DFT results

- U$_2$PS (No. 15): r²SCAN negative of the reaction energy with ice 2.82 eV per molecule